CuAl2 (I4/mcm), free-standing 0.75 nm thick (101) film, 12 atomic layers, both faces Al-terminated and cut 0.34 Å above the next Cu layer, with 4.3 F atoms/nm² adsorbed in an ordered layer on the top face, 300 K, current along [1-1-1], by projection on atomic spheres by r2SCAN → share of the ballistic conductance (on the adsorbed F) 1.9 %, share of the ballistic conductance (layer 1 from the top, Al) 4.2 %, share of the ballistic conductance (layer 2 from the top, Cu) 13.2 %, share of the ballistic conductance (layer 3 from the top, Al) 5.0 %, share of the ballistic conductance (layer 4 from the top, Al) 5.2 %, share of the ballistic conductance (layer 5 from the top, Cu) 12.4 %